When rock-salt erbium antimonide is calculated with r2SCAN+rVV10, the electron occupation of the 5d subshell per erbium atom is 2.0, the electron occupation of the 5s subshell per antimony atom is 1.5, the centre of gravity of the occupied Sb 5s states with respect to the Fermi energy is -9.24 eV, the electron occupation of the 5p subshell per antimony atom is 3.9 and the centre of gravity of the occupied Sb 5p states with respect to the Fermi energy is -2.37 eV. We ran r2SCAN+rVV10 on K2HBr (Pnma) and found that its electron occupation of the 3p subshell per potassium atom is 6.0, its K 3p-band center vs. VBM (occupied states) is -13.12 eV, its electron occupation of the 1s subshell per hydrogen atom is 1.6, its H 1s-band center vs. VBM (occupied states) is -0.31 eV, its electron occupation of the 4p subshell per bromine atom is 5.8 and its Br 4p-band center vs. VBM (occupied states) is -2.45 eV. When intermetallic La3Y2Mg3 (Immm) is calculated with r2SCAN meta-GGA, the electron occupation of the 5d subshell per lanthanum atom is 2.7, the centre of gravity of the occupied La 5d states with respect to the Fermi energy is -1.05 eV, the electron occupation of the 4f subshell per lanthanum atom is 0.1, the centre of gravity of the occupied La 4f states with respect to the Fermi energy is -0.57 eV, the electron occupation of the 4d subshell per yttrium atom is 2.1 and the centre of gravity of the occupied Y 4d states with respect to the Fermi energy is -0.84 eV. We ran r2SCAN meta-GGA on intermetallic Ca2YNi6Zn9 (P6/mmm) and found that its electron occupation of the 4d subshell per yttrium atom is 2.5, its centre of gravity of the occupied Y 4d states with respect to the Fermi energy is -3.00 eV, its electron occupation of the 3d subshell per nickel atom is 9.1, its centre of gravity of the occupied Ni 3d states with respect to the Fermi energy is -1.91 eV, its electron occupation of the 3d subshell per zinc atom is 10 and its centre of gravity of the occupied Zn 3d states with respect to the Fermi energy is -7.50 eV.